Simulation summary

Within r2SCAN meta-GGA, a substitutional silver impurity at the tin site (AgSn) in rutile tin dioxide in P4<sub>2</sub>/mnm, tetragonal (net magnetization 2 μB (q = -1), 1 μB (q = -2)) (remark: one charge would lose its carrier to a band; such values missed their lab check) is found to have a relaxation energy (charge -1, from the geometry of charge -2) of 0.75 eV, a Huang Rhys factor (charge -1, from the geometry of charge -2) of 13, an effective phonon energy (charge -1, along the -1/-2 configuration coordinate) of 48 meV, an effective phonon energy (charge -2, along the -1/-2 configuration coordinate) of 46 meV and an emission width at 0 K (hole capture at charge -2) of 0.48 eV.
Within HSE06 hybrid DFT, Y on Zr's site next to Y on Zr's site in monoclinic ZrO2 in P21/c (charge -1, spin 1/2, about C1 symmetry, nucleus: O with 2 Zr at 2.02 to 2.05 Å and 1 Y at 2.28 Å, 2.81 Å from the atom with the most spin) (remark: this charge is never the stable one) is found to have a principal ¹⁷O hyperfine value (smallest in size) of 1.14 MHz, a principal ¹⁷O hyperfine value (middle in size) of 1.35 MHz, a principal ¹⁷O hyperfine value (largest in size) of -9.46 MHz and a core-polarization part of the isotropic ¹⁷O hyperfine coupling of 2.83 MHz.
Within rev-vdW-DF2//r2SCAN+rVV10, the reaction Cl(g) → Cl(surface) on Ge(111):Cl (one Cl atop each top-layer Ge atom) at an added Cl coverage of 1.6 per nm² (surface unit cell of 1.25 nm²) (remark: r2SCAN+rVV10 missed its lab check on metals; a rebuilt layer, which a real surface needn't reach) is found to have a mean reaction energy (from zero up to this coverage) of -2.04 eV.
The reaction Ge-S + H2S → Ge-SH + H-S of one molecule with one Ge-S bond in non-crystalline GeS<sub>2</sub> (attack on Ge bonded to 2 S, cleaving one 2.42 Å bond to S that bridges 2 Ge at 89°, site chosen for low product energy) was studied in transition-state theory on r2SCAN+rVV10 (remark: not checked against measurements; a learned potential made the glass; leaves out any barrier to the bond's final parting; no tunnelling or back reaction), where its log10 of the prefactor in s⁻¹ (including the zero-point term, 900 °C) equals 13.8.
A random distribution of Rh on the Al sublattice of cubic scandium trialuminide in Pm-3m, cubic (12.0 defects per 100 lattice sites, i.e. 16% of the Al sublattice) was studied in GGA-PBEsol, where its density of states at the Fermi level equals 0.45 states/(eV atom).
A Si atom (in C2H6ClSi; bonded to 2 C and Cl, and to Ti of the surface) of reacted SiMe2Cl2 (split into C2H6ClSi (on Ti) and Cl (on Ti)) on bare TiN(100) (coverage 0.86 per nm²) was studied in RPBE ΔSCF on r2SCAN+rVV10 geometries (remark: its lab check passed, but had no case like this; other products may be lower), where its core-level Si 2p3/2 binding energy (from the Fermi level, calibrated to one measured line) equals 100.13 eV.
Ga on Si's site next to interstitial Mn in diamond cubic Si in Fd-3m (charge +1, spin 5/2, about C3v symmetry, nucleus: Si with 4 Si at 2.36 to 2.42 Å and 1 Mn at 2.82 Å, 2.82 Å from the atom with the most spin, mean of 3 alike) was studied in HSE06 hybrid DFT (remark: the isotropic part lacks core polarization), where its isotropic ²⁹Si hyperfine coupling a equals -4.53 MHz and its axial ²⁹Si hyperfine coupling b (A∥ = a + 2b) equals -0.81 MHz.
An O atom (bonded to 2 Ga and 2 Zn; 3.05 Å from the defect) at an O vacancy (charge 0; the missing O was bonded to 1 In, 1 Ga and 2 Zn; nearest metals Zn at 1.7 Å, In at 1.7 Å, Zn at 1.8 Å, Ga at 2.4 Å and Ga at 3.6 Å) in amorphous oxide with a metal composition of In:Ga:Zn = 1:4:1 was studied in HSE06 on r2SCAN geometries (remark: such values missed their lab check; a learned potential made the glass), where its quadrupole coupling C_Q of ¹⁷O equals 5.29 MHz.
Within r2SCAN meta-GGA, the complex formed by a substitutional magnesium impurity at the gallium site and a substitutional silicon impurity at the gallium site (MgGa–SiGa) in 3C-gallium phosphide (most stable configuration of each charge state) (remark: not checked against measurements) is found to have a lowest principal value of the elastic dipole (positive if it expands the crystal) (charge 0) of 1.4 eV, a middle principal value of the elastic dipole (positive if it expands the crystal) (charge 0) of 1.8 eV and a highest principal value of the elastic dipole (positive if it expands the crystal) (charge 0) of 2.4 eV.
Se-substituted In<sub>2</sub>O<sub>3</sub> (Ia-3, 4.17% of the O sublattice, dopant concentration 1.9×10²¹ cm⁻³) (periodic charge-neutral doping, pristine r2SCAN lattice constants, SOC not included) was studied in TASK on r2SCAN geometries (remark: not checked against measurements; other states lie between the host-like edges), where its calculated gap between the doped cell's filled and empty bands (at the sampled k-points) equals 2.034 eV.
Within r2SCAN+rVV10 on r2SCAN geometries, (100) cleavage with Zr replacing Mo atoms at the fracture plane in cubic molybdenum in Im-3m, cubic (Γ_Zr = 2.52 nm⁻² (1 per 4 primitive 2D cells), cell charge q = 0, cleaved between atomic planes spaced by 1.58 Å) (remark: not checked against measurements; r2SCAN probably overstates the clean faces' magnetism) is found to have a change in the rigid work of separation per Zr atom (from the pure crystal's) of -1.24 eV, a peak traction (in rigid separation, estimated at r2SCAN's peak opening) of 41.4 GPa and a relative change in the peak traction (from the pure crystal's, estimated at r2SCAN's peak opening) of -7.2 %.
Within DD-PBE0 on HSE06 geometries, the complex formed by a substitutional lutetium impurity at the hafnium site and a substitutional tin impurity at the hafnium site (LuHf–SnHf) in monoclinic hafnia in P2<sub>1</sub>/c, monoclinic (charge +1, spin 1, about C1 symmetry, nucleus: O with 1 Sn at 2.01 Å, 1 Hf at 2.10 Å, 1 O at 2.26 Å and 1 Lu at 2.38 Å, 2.98 Å from the atom with the most spin) is found to have an isotropic ¹⁷O hyperfine coupling a of -18.8 MHz, an axial ¹⁷O hyperfine coupling b (A∥ = a + 2b) of -28.0 MHz, a quadrupole coupling eQVzz/h of ¹⁷O of 6.41 MHz and a net spin on the atom (in its Voronoi cell) of 0.356 electrons.
The complex formed by hydrogen in an interstitial position and a nitrogen interstitial (H<sub>i</sub>–N<sub>i</sub>) in wurtzite aluminum nitride in P6<sub>3</sub>mc, hexagonal (charge +1, C1 symmetry, local vibrational mode: the 4th highest of 4, a bend or wag of H across its bond to N) was studied in r2SCAN meta-GGA, where its isotope shift of the harmonic wavenumber (¹⁵N in place of ¹⁴N at the defect's N) equals -1.5 cm-1.
The complex formed by a substitutional phosphorus impurity at the germanium site and a silicon vacancy (PGe–VSi) in zinc-blende Si<sub>0.5</sub>Ge<sub>0.5</sub> (ordered-alloy cell, N↑ − N↓ equivalent to 2 μB with defect charge -1 and 1 μB with defect charge -2) was studied in DD-r2SCAN + one-dimensional multiphonon theory with HSE06 coupling (remark: the spin is unsure; from an extrapolated curve; such values missed their lab check badly, and real capture can be far faster), where its direct multiphonon capture cross-section at 300 K (electron capture at charge -1) equals 1.3e-16 cm².
Within r2SCAN meta-GGA, an In atom (with a share of the trapped electrons; neighbours O at 2.17, 2.19, 2.26, 2.29 and 2.35 Å; nearest metal In at 2.95 Å; 2.68 Å from the defect) at interstitial H (charge -1; as a hydroxyl; nearest metals Ga at 2.4 Å, Ga at 2.5 Å, Zn at 2.5 Å, In at 2.7 Å and In at 2.7 Å) in amorphous oxide with a metal composition of In:Ga:Zn = 3:2:1 (remark: not checked against measurements; a learned potential made the glass; it may ionize in a larger cell; metals trap two of the electrons, and in HSE06 such forms are almost never as stable as charge +1; without the cell's charged background, about 0.2 eV higher per unit of positive charge; with the core hole its sign may differ) is found to have an initial-state In 1s binding-energy shift (relative to its element's mean in the defect-free film) of 0.33 eV and an initial-state In 1s binding-energy shift (relative to the same atom without the defect) of 0.62 eV.
Within RPBE on r2SCAN+rVV10 geometries, a short-circuited Mo(110)/wurtzite Al<sub>0.67</sub>Sc<sub>0.33</sub>N(0001)/Mo(110) capacitor (8 cation planes thick, ordered alloy with zigzag chains of the rarer cation, bcc Mo strained to fit the film, single domain, with Ti in place of the metal of the electrode's first plane at its top interface, polarized toward the top interface) (remark: the same calculation in HSE06 missed its lab check; an interface reacted) is found to have an electron barrier (interface that the polarization points away from) of 0.92 eV, an electron barrier (interface that the polarization points toward) of 0.74 eV, a hole barrier (interface that the polarization points away from) of 2.03 eV and a hole barrier (interface that the polarization points toward) of 2.21 eV.
Within LAK on r2SCAN geometries, a Zn atom (bonded to 4 O; 2.46 Å from the defect) at interstitial H (charge -1; as H on metal; nearest metals Zn at 1.6 Å, In at 1.9 Å, Zn at 2.4 Å, Zn at 2.5 Å and Ga at 2.9 Å) in amorphous oxide with a metal composition of In:Ga:Zn = 2:1:3 (remark: such values missed their lab check; a learned potential made the glass; usually not the lowest form at this charge) is found to have a quadrupole coupling C_Q of ⁶⁷Zn of 14.5 MHz.
The reaction O-H* + (O)2SiH2* → (O)3SiH* + H2 (later ligand exchange; following O-H* + SiH2Cl2 → O-SiH2Cl* + HCl and then O-H* + O-SiH2Cl* → (O)2SiH2* + HCl; the grafted Si is bonded to two O of the surface) on hydroxylated α-Al2O3(0001), with 15.3 bridging OH per nm² (1.37 nm² cell) was studied in HSE06-D3(BJ)//r2SCAN+rVV10 (remark: r2SCAN+rVV10 missed its lab check on barriers), where its activation barrier equals 1.32 eV and its reverse barrier (from the adsorbed products) equals 1.60 eV.
Within GGA-PBEsol, Ta4/Rh(111) (most stable flat-lying geometry) is found to have a shortest Ta-Ta distance within the cluster of 2.71 Å, a shortest distance to a surface Rh atom of 2.32 Å, a net Bader charge on the cluster of 3.17 e, a net Hirshfeld spin moment on the cluster of 0.0 μB and an adhesion energy against the free cluster frozen in this shape (positive if bound) of 22.80 eV.
the reaction of the HF<sub>2</sub>⁻ anion with SiF<sub>3</sub>–NHCH<sub>3</sub> (model compound for SiCN) that cleaves the Si–N linkage in water (3 additional explicit H₂O, etchant at 1 mol L⁻¹, associative reaction path) was studied in LC-ωPBE-D3(BJ)/SMD//B3LYP-D4 (remark: this method missed its lab check), where its Gibbs energy of the fourth transition state relative to the separated reactants (Si-N breaks, 25 °C) equals -42.1 kJ/mol and its Gibbs energy of the product complex relative to the separated reactants (25 °C) equals -106.5 kJ/mol.
Ar diffusion in bulk Ru was studied in GGA-PBEsol (remark: the same calculation in r2SCAN missed its lab check), where its energy of the substitutional Ar above the most stable state of Ar there equals 0.00 eV and its energy of the pair of substitutional Ar and a vacancy on Ru sites above the most stable state of Ar there equals 0.90 eV.
An O atom (neighbours Ga at 1.87 Å (which has 4 O), Ga at 1.88 Å (4 O), Ga at 1.92 Å (4 O); 2.9 Å from the defect) at an O vacancy (charge 0; the missing O was bonded to 1 In and 2 Ga; nearest metals Ga at 1.6 Å, In at 1.7 Å, Ga at 2.8 Å, Ga at 3.2 Å and Ga at 3.6 Å) in amorphous oxide with a metal composition of In:Ga:Zn = 2:3:1 was studied in LAK on r2SCAN geometries (remark: such values missed their lab check; a learned potential made the glass; includes a lasting rearrangement of the glass), where its quadrupole coupling C_Q of ¹⁷O equals 3.77 MHz and its field-gradient asymmetry η equals 0.06.
The complex formed by a substitutional silicon impurity at the arsenic site and a substitutional zinc impurity at the gallium site (SiAs–ZnGa) in zinc-blende gallium arsenide (charge -1, spin 1/2, about C3v symmetry, nucleus: Si with 3 Ga at 2.38 Å and 1 Zn at 2.55 Å, part of the defect and with the most spin) was studied in r2SCAN on HSE06 geometries, where its net spin on the atom (in its Voronoi cell) equals 0.343 electrons.
Within rev-vdW-DF2, a bilayer of H-WSTe (S-W-Te from the bottom) in AbA CaC stacking (bottom-up stacking notation, uppercase anions) (remark: not checked against measurements; rough, as the gap is nearly or fully closed) is found to have an electrostatic potential step (vacuum above minus below) of 2634.0 mV, an interlayer shear mode of rigid layers of 12.6 cm-1 and an interlayer breathing mode of rigid layers of 25.6 cm-1.